First-principles data

* orthorhombic Ru3NiAl6 [Amm2]: r2SCAN (remark: doubtful: it includes the strain energy of another functional's geometry) heat of formation -0.69 eV atom⁻¹
* Cr3Ge [P63/mmc]: LDA heat of formation 0.02 eV atom⁻¹
* Sc4GaN5 [I-4m2]: vdW-DF-C09 (remark: doubtful: it includes the strain energy of another functional's geometry) heat of formation -1.75 eV atom⁻¹
* PuSn3 [Pm-3m]: r2SCAN (remark: not the ground state) heat of formation -0.43 eV atom⁻¹
* orthorhombic Y4SiGeTe2 [Cmmm]: SCAN (remark: doubtful: it includes the strain energy of another functional's geometry) heat of formation -1.21 eV atom⁻¹
* tetragonal Sc2MnCdC [P4/mmm]: LDA (remark: not the ground state; doubtful) heat of formation -0.42 eV atom⁻¹
* tetragonal Sr2Fe2OSe2F2 [I4/mmm], FM: LDA (remark: doubtful: it includes the strain energy of another functional's geometry) heat of formation -2.22 eV atom⁻¹
* WMoAuAl5 [Pmm2]: r2SCAN heat of formation -0.29 eV atom⁻¹
* Pd3Pt3Si8 [P2/m]: r2SCAN heat of formation -0.41 eV atom⁻¹
* hexagonal Fe3GaGe2 [P6/mmm]: LDA (remark: doubtful: it includes the strain energy of another functional's geometry) heat of formation -0.25 eV atom⁻¹
* trigonal TiSn4C5 [P3m1]: LDA (remark: doubtful: it includes the strain energy of another functional's geometry) heat of formation 0.63 eV atom⁻¹
* tetragonal ZnInN [P4/nmm]: r²SCAN+rVV10 heat of formation 0.19 eV atom⁻¹
* rhombohedral InGaS3 [R3m]: rev-vdW-DF2 heat of formation -0.62 eV atom⁻¹
* monoclinic AgZnInSe3 [Cm]: PBEsol heat of formation -0.45 eV atom⁻¹
* Sc2Sn2O7 [C2/m]: r2SCAN heat of formation -2.63 eV atom⁻¹
* tetragonal MnFe11Pt4Pd2Ni2 [I4mm]: PET-OMat-S (machine-learned potential) heat of formation -0.07 eV atom⁻¹
* trigonal Sn4Pb2S3Te3 [P3m1]: r2SCAN heat of formation -0.39 eV atom⁻¹
* rhombohedral V2Mn3Co [R-3m]: LDA (remark: doubtful: it includes the strain energy of another functional's geometry) heat of formation -0.14 eV atom⁻¹
* trigonal In4NP2Sb [P3m1], P3m1 ordering, 10% unlike pairs: MS-PBEl (remark: doubtful: it includes the strain energy of another functional's geometry) heat of formation 0.09 eV atom⁻¹
* orthorhombic ScPtCoCu [Pmmm]: PBEsol heat of formation -0.50 eV atom⁻¹
* monoclinic BaSrCuAsO [Cm]: HSE06 heat of formation -1.51 eV atom⁻¹
* monoclinic C9H14Cl6N2O4 [P21]: SevenNet-0+D3(BJ) (machine-learned potential) heat of formation -0.48 eV atom⁻¹
* tetragonal Mg3Ag2P2Se [P4/mmm]: SCAN (remark: doubtful: it includes the strain energy of another functional's geometry) heat of formation -0.51 eV atom⁻¹
* trigonal AuCuBr6 [P3]: PET-OMAD-S (machine-learned potential) heat of formation -0.23 eV atom⁻¹